| formula | symmetry | functional | longest Y–neighbour distance in the first coordination sphere [Å] |
|---|---|---|---|
| LaYO4 | P1 | r2SCAN meta-GGA | 2.480 |